Simulation summary

- [WO(C7H4O3)(OH)2(H2O)](aq), distorted octahedral, singlet, ligand bound by 1 carboxyl O and 1 phenolic O; ligand, in any protonation state: salicylate: ωB97M-V/SMD//B3LYP-D4 with no outer waters WBI(W–O), ligand phenolic group 0.73, Wiberg bond order between tungsten and the coordinated carboxyl oxygen 0.57, W–O(oxo) WBI 1.82, W-OH bond order (Wiberg) 0.90, WBI(W–OH₂) 0.19